Simulation summary

compound	method	remark	result
film of Fm-3m CaF$_{2}$(111) on F-43m BAs(111)A, lattice match 3	r2SCAN+rVV10	-	interface separation energy 0.501 J m-2; minimum interfacial distance 1.52 Å; interface dipole barrier -1.14 eV
Pm-3m LuMg(110) on P6$_{3}$mc AlN(11-20)	r2SCAN+rVV10 with HSE06 band edges	this method failed a lab check: a barrier's change between two metals on one substrate	Schottky barrier height for electrons 2.37 eV; Schottky barrier height for holes 3.28 eV
Sn$_{0.125}$Ge$_{0.875}$/Si$_{0.625}$Ge$_{0.25}$Sn$_{0.125}$ heterostructure on a (110) Ge$_{0.9}$Sn$_{0.1}$ substrate	HSE06 + spin-orbit coupling	-	CBO (Si0.625Ge0.25Sn0.125 relative to Sn0.125Ge0.875) 0.0899 eV; VBO (Sn0.125Ge0.875 relative to Si0.625Ge0.25Sn0.125) 0.399 eV; calculated band gap of Sn0.125Ge0.875 0.295 eV; calculated band gap of Si$_{0.625}$Ge$_{0.25}$Sn$_{0.125}$ 0.784 eV
Fm-3m KCl(100)/F-43m ZnTe(100) interface	r2SCAN+rVV10 with HSE06 band edges	-	VBO (KCl relative to ZnTe) -3.28 eV; CBO (KCl relative to ZnTe) 1.28 eV
ZnSe/In0.75Al0.25P on In0.75Al0.25P(110)	HSE06 + spin-orbit coupling	-	VBO (ZnSe relative to In$_{0.75}$Al$_{0.25}$P) -0.277 eV; calculated band gap of ZnSe 2.06 eV; calculated band gap of In$_{0.75}$Al$_{0.25}$P 1.96 eV
film of Fm-3m CaSe(100) on Fm-3m PbS(100)	r2SCAN+rVV10	-	interface separation energy 0.950 J m-2; minimum interfacial distance 2.85 Å; interface dipole barrier -0.343 eV
film of Fd-3m MgIn$_{2}$S$_{4}$(100) on Fd-3m MgSc$_{2}$S$_{4}$(100)	r2SCAN+rVV10	-	interface separation energy 2.25 J m-2; minimum interfacial distance 2.43 Å; interface dipole barrier -0.347 eV
film of Fm-3m Pt(110) on Pnma SrTa$_{2}$O$_{6}$(100)	r2SCAN+rVV10	this method failed a lab check: work of separation	interface separation energy 1.53 J m-2
film of Fm-3m CsF(110) on I-42d CuInSe$_{2}$(110)	r2SCAN+rVV10	-	interface separation energy 0.612 J m-2; minimum interfacial distance 2.11 Å; interface dipole barrier -2.28 eV
film of Pnma Pt$_{2}$Ge$_{3}$(100) on Pmc2$_{1}$ AlGaN$_{2}$(010) [wurtzite (10-10)]	r2SCAN+rVV10	this method failed a lab check: work of separation	interface separation energy 1.79 J m-2
Cmcm TlI(010)/P-6m2 InSe(0001) interface	r2SCAN+rVV10 with HSE06 band edges	-	VBO (TlI relative to InSe) 0.225 eV; CBO (TlI relative to InSe) 1.37 eV
film of P2$_{1}$/c Ca$_{3}$WO$_{6}$(10-1) on F-43m CdTe(110)	r2SCAN+rVV10	-	interface separation energy 0.526 J m-2; minimum interfacial distance 2.21 Å; interface dipole barrier -0.746 eV